Simulation summary

Q: What does LDA give for Pd10Pb2BiSb in I4/mmm (remark: doubtful: it includes the strain energy of another functional's geometry)?
A: The alloy formation enthalpy from the P4/mmm parent compounds Pd$_{5}$PbSb and Pd$_{5}$PbBi is 6.491 meV atom⁻¹.